Simulation summary

We ran DFT (PBEsol) on ZnO (space group P42/mnm) (+1.6% uniaxial strain along [001]) and found that its ΔE vs. the undeformed cell is 1.099 meV per atom and its σ (uniaxial, tension positive) is 1.840 GPa.